First-principles data

| Crystal | Case | Theory | Remark | Result |
|---|---|---|---|---|
| amorphous SiO2 with 4.1 OH/nm² | reaction O-H* + HfCl4 → O-HfCl3* + HCl at a full inhibitor layer of bis(dimethylamino)dimethylsilane (bound by SiMe2(NMe2)2 + H* → SiC4H12N* + C2H7N; 2.1 per nm²), 1.45 nm² cell | r²SCAN+rVV10 | one patch of a glass that a learned potential made; the slab has a lower form | partial charge of the reacting O atom at the transition state from Bader analysis -1.50 e; partial charge of the reacting H atom at the transition state from Bader analysis 0.47 e; partial charge of the reacting Hf atom at the transition state from Bader analysis 2.53 e; partial charge of the reacting Cl atom at the transition state from Bader analysis -0.49 e |
| amorphous Al2O3 with 7.2 OH/nm² | reaction O-H* + MoCl5 → O-MoCl4* + HCl at a full inhibitor layer of hexafluoroacetylacetone (enol) (bound by Hhfac + OH* → C5HO2F6* + H2O; 2.7 per nm²), 1.11 nm² cell | r²SCAN+rVV10 | one patch of a glass that a learned potential made; the slab has a lower form | partial charge of the reacting O atom at the transition state from Bader analysis -1.26 e; partial charge of the reacting H atom at the transition state from Bader analysis 0.49 e; partial charge of the reacting Mo atom at the transition state from Bader analysis 2.21 e; partial charge of the reacting Cl atom at the transition state from Bader analysis -0.47 e |
| amorphous HfO2 with 6.7 OH per nm² | reaction O-H* + HfCp(NMe2)3 → O-Hf(C5H5)(NMe2)2* + HNMe2 (HfCp(NMe2)3 = (cyclopentadienyl)tris(dimethylamido)hafnium) at a full inhibitor layer of ethanol (bound by EtOH + OH* → C2H5O* + H2O; 5.9 per nm²), less one molecule per cell,, 1.19 nm² cell | r²SCAN+rVV10 | one patch of a glass that a learned potential made | partial charge of the reacting O atom at the transition state from Bader analysis -1.33 e; partial charge of the reacting H atom at the transition state from Bader analysis 0.46 e; partial charge of the reacting Hf atom at the transition state from Bader analysis 2.38 e; partial charge of the reacting N atom at the transition state from Bader analysis -1.21 e |